Computed values

- Li2HgBr4 (I-42m, No. 121), at 0.5 GPa: r2SCAN meta-GGA (remark: without LO-TO splitting) top zone-centre optical mode 330 1/cm
- Rb2CuAuC4 (Pmmm, No. 47): DFT (PBEsol) computed E_g 1.66 eV
- Ir2GaAl (P4/mmm, No. 123): HSE06 hybrid DFT formation energy per atom -0.88 eV/atom
- CaAuCu (Imm2, No. 44): PET-OMAD-S (machine-learned potential) shear modulus (VRH average) 25.30 GPa, Young's modulus E in the Hill approximation 68.05 GPa, isotropic Poisson ratio (VRH) 0.345, isotropic aggregate V_P 3.550 km/s, transverse wave speed c_T in a polycrystalline solid 1.726 km/s, Debye temperature derived from elastic moduli 214.2 K
- Ag2CdSnBr6 (R3): r2SCAN meta-GGA total (electronic + ionic) dielectric constant 18.0
- Sc2GeS (I-42d, No. 122): PET-MAD-S 1.6 (machine-learned potential) lowest ω_opt(Γ) (< 0 if imaginary) 16.61 1/cm
- NaLuSb2O6 (R3): DFT (PBEsol) (remark: without LO-TO splitting) top zone-centre optical mode 623 1/cm
- chalcopyrite CuInS2, -3% biaxial strain in the (001) plane: SOGGA energy difference ΔE with respect to the unstrained lattice 8.922 meV/atom, direction-averaged in-plane stress σ_ip (positive for tension) -2.312 GPa
- Y2ZnIn (P4/mmm): HSE06 hybrid DFT incompressibility 62 GPa
- BeMgCd2Te4 (P-42m, No. 111): MACE-MPA-0 (machine-learned potential) cell volume per atom 32.3 Å³/atom
- NaAg4Br5 (I4/mmm, No. 139): r2SCAN meta-GGA computed direct gap E_g,dir 2.807 eV
- MgHg2MnTe4 (P-4m2): PET-OMat-S (machine-learned potential) (remark: not the ground state) cell volume per atom 34.9 Å³/atom
- CaLa2VO6 (R-3, No. 148): MACE-MPA-0 (machine-learned potential) cell volume per atom 13.7 Å³/atom
- HfGeSi2O8 (Immm, No. 71): r2SCAN meta-GGA (remark: doubtful) Tr(κ_L)/3 at 300 K 8.720 W/m·K, average lattice thermal conductivity of the isotopically pure crystal at 300 K 8.803 W/m·K
- Sr2Rh3Zn (R-3m, No. 166), on the lattice of La2Rh3Zn: DFT (PBEsol) DOS within ~0.2 eV of E_F 0.755 states/eV per atom, direction-averaged ω_p 2.985 eV, ab-plane unscreened plasma frequency 3.490 eV, Drude plasma frequency for light polarized along c 1.535 eV, bulk resistivity × MFP, directional mean 21.97 10⁻¹⁶ Ω m², ρ_0λ within the basal plane 16.54 10⁻¹⁶ Ω m²
- Cs4SiGeS6 (Cm, No. 8): DFT-LDA effective mass of electrons 1.96 m₀